Simulation summary

Formula; Case; Theory; Remark; Result
a-In-Zn-O (cation ratio In:Zn = 2:1); "O atom (bonded to 2 In and 1 Zn; 3.56 Å from the defect) at interstitial H (charge +1; as a hydroxyl; nearest metals In at 2.5 Å, In at 2.6 Å, Zn at 2.7 Å, In at 2.8 Å and Zn at 2.9 Å)"; r2SCAN meta-GGA; "such values missed their lab check; a learned potential made the glass"; "¹⁷O quadrupolar coupling constant C_Q 3.64 MHz; quadrupolar asymmetry 0.48"
a-Ga-Zn-O (cation ratio Ga:Zn = 5:1); "O atom (bonded to 3 Ga; 3.78 Å from the defect) at an O vacancy (charge 0; the missing O was bonded to 3 Ga; nearest metals Ga at 1.6 Å, Ga at 1.7 Å, Ga at 2.3 Å, Ga at 3.2 Å and Ga at 3.3 Å)"; r2SCAN meta-GGA; "such values missed their lab check; a learned potential made the glass; includes a lasting rearrangement of the glass"; "¹⁷O quadrupolar coupling constant C_Q 6.03 MHz; quadrupolar asymmetry 0.29"
amorphous 2:1:3 indium-gallium-zinc oxide; "O atom (bonded to 4 Zn; 3.21 Å from the defect) at an O vacancy holding one H (charge -1; as H on metal; the missing O was bonded to 3 In and 1 Zn; nearest metals In at 2.0 Å, In at 2.1 Å, Zn at 2.4 Å, Zn at 3.2 Å and Zn at 3.2 Å)"; r2SCAN meta-GGA; "such values missed their lab check; a learned potential made the glass; it may ionize in a larger cell; metals trap two of the electrons, and in HSE06 such forms are almost never as stable as charge +1; includes a lasting rearrangement of the glass"; "¹⁷O quadrupolar coupling constant C_Q 1.80 MHz; quadrupolar asymmetry 0.71"
amorphous 2:3:1 indium-gallium-zinc oxide; "O atom (bonded to 1 In and 2 Ga; to 2 In and 2 Ga without the defect; 1.83 Å from the defect) at an O vacancy (charge +2; the missing O was bonded to 2 In and 2 Ga; nearest metals Ga at 2.2 Å, In at 2.4 Å, In at 2.5 Å, Ga at 3.0 Å and Ga at 3.3 Å)"; HSE06 on r2SCAN geometries; "such values missed their lab check; a learned potential made the glass"; ¹⁷O quadrupolar coupling constant C_Q 5.57 MHz
a-In-Ga-O (cation ratio In:Ga = 1:2); "O atom (bonded to 1 In and 2 Ga; 2.94 Å from the defect) at interstitial H (charge -1; as H on metal; nearest metals In at 1.8 Å, In at 1.9 Å, Ga at 2.6 Å, Ga at 3.0 Å and Ga at 3.1 Å)"; r2SCAN meta-GGA; "such values missed their lab check; a learned potential made the glass; usually not the lowest form at this charge; includes a lasting rearrangement of the glass"; "¹⁷O quadrupolar coupling constant C_Q 5.53 MHz; quadrupolar asymmetry 0.29"
amorphous In-Ga oxide (In:Ga = 1:5); "O atom (bonded to 3 Ga; 1.87 Å from the defect) at an O vacancy with one H 3.2 Å away (charge -1; as H on metal; the missing O was bonded to 3 Ga; the metals nearest to the vacant site are Ga at 1.6 Å, In at 1.8 Å, Ga at 2.1 Å, Ga at 3.1 Å and Ga at 3.4 Å)"; r2SCAN meta-GGA; "such values missed their lab check; a learned potential made the glass; metals trap two of the electrons, and in HSE06 such forms are almost never as stable as charge +1"; "¹⁷O quadrupolar coupling constant C_Q 5.60 MHz; quadrupolar asymmetry 0.79"